Simulation summary

formula, space group, functional, result, observed
AuZn, P4/nmm, HSEsol, calculated energy gap 0.00 eV, "AuZn (CsCl type, Pm-3m): band gap = 0 eV (a metal, no gap)"
Zn4SSe2Te, I-42m, PET-MAD-S 1.6+D3(BJ) (machine-learned potential), enthalpy of formation -0.82 eV/atom, -